{"formula": "Co3FeS4", "sg": "P-43m", "case": "(100) surface, ending in half a plane of Co over 2 S", "xc": "r²SCAN", "displacement of surface cobalt atoms away from the middle of the slab [Å]": -1.42}
{"formula": "TmCuSn", "sg": "P63/mmc, hexagonal", "case": "(21-30)-oriented surface, terminated by Cu (out of CuSn), with Sn (out of CuSn) and 2 Tm beneath", "xc": "r²SCAN", "displacement of surface copper atoms away from the middle of the slab [Å]": -0.35}
{"formula": "C20H28N8Na2NiO6", "sg": "P-1, triclinic", "case": "(001)-oriented surface, terminated by N (out of CN), with a half layer of H, C (out of CN), a half layer of H, C, N (out of CN), a half layer of H, H, C, N, C (out of CN) and H beneath", "xc": "r²SCAN+rVV10", "displacement of surface nitrogen atoms away from the middle of the slab [Å]": -2.71}
{"formula": "NaFeF3", "sg": "Cmcm, orthorhombic", "case": "(011)-oriented surface, F-terminated, with F and F beneath", "xc": "r²SCAN+U", "displacement of surface fluorine atoms away from the middle of the slab [Å]": -0.12}
{"formula": "RhTaO4", "sg": "I41md, tetragonal", "case": "(110)-oriented surface, terminated by 2 O, with RhTa beneath", "xc": "r²SCAN", "displacement of surface oxygen atoms away from the middle of the slab [Å]": 0.04}
{"formula": "CaPtSi", "sg": "Pnma", "case": "(101) surface, ending in 2 Ca over Pt", "xc": "r²SCAN", "displacement of surface calcium atoms away from the middle of the slab [Å]": 0.10}
{"formula": "Ba9La2S12", "sg": "C2/m, monoclinic", "case": "(13-3)-oriented surface, terminated by 2 S, with Ba9La2S8 beneath", "xc": "r²SCAN+rVV10", "displacement of surface sulfur atoms away from the middle of the slab [Å]": -0.17}
{"formula": "MgB4O7", "sg": "Cmcm, orthorhombic", "case": "(100)-oriented surface, O-terminated, with B beneath", "xc": "r²SCAN", "displacement of surface oxygen atoms away from the middle of the slab [Å]": 0.06}
{"formula": "LaAuSe2", "sg": "Pbcm, orthorhombic", "case": "(001)-oriented surface, terminated by a half layer of AuSe, with LaSe beneath", "xc": "r²SCAN+rVV10", "displacement of surface gold atoms away from the middle of the slab [Å]": -0.87, "displacement of surface selenium atoms away from the middle of the slab [Å]": 0.03}
{"formula": "Bi2Fe2Ga2O9", "sg": "Pbam", "case": "(100) surface, ending in Bi over GaO", "xc": "r²SCAN+U", "displacement of surface bismuth atoms away from the middle of the slab [Å]": -0.10}
{"formula": "YCuZnAs2", "sg": "P3m1, trigonal", "case": "(11-20)-oriented surface, YCuZnAs2-terminated, with YCuZnAs2 beneath", "xc": "r²SCAN", "displacement of surface zinc atoms away from the middle of the slab [Å]": -0.35, "displacement of surface arsenic atoms away from the middle of the slab [Å]": 0.15, "displacement of surface copper atoms away from the middle of the slab [Å]": -0.37, "displacement of surface yttrium atoms away from the middle of the slab [Å]": -0.21}
{"formula": "alpha-TiO", "sg": "C2/m", "case": "(001) surface, ending in half a plane of O over TiO", "xc": "r²SCAN", "displacement of surface oxygen atoms away from the middle of the slab [Å]": -0.25}
{"formula": "Sn2OF5", "sg": "C2/m, monoclinic", "case": "(001)-oriented surface, terminated by a half layer of Sn, with F beneath", "xc": "r²SCAN", "displacement of surface tin atoms away from the middle of the slab [Å]": -0.42}
{"formula": "K2Na3SiP3", "sg": "Pnma, orthorhombic", "case": "(001)-oriented surface, Na-terminated, with P beneath", "xc": "r²SCAN+rVV10", "displacement of surface sodium atoms away from the middle of the slab [Å]": 0.04}
{"formula": "HP-Bi2O3", "case": "(10-10)-oriented surface, O-terminated, with O and BiO beneath", "xc": "r²SCAN", "displacement of surface oxygen atoms away from the middle of the slab [Å]": -0.34}
{"formula": "alpha-Co", "sg": "P63/mmc, hexagonal", "case": "(10-10)-oriented surface, Co-terminated, with Co beneath", "xc": "r²SCAN", "displacement of surface cobalt atoms away from the middle of the slab [Å]": -0.08}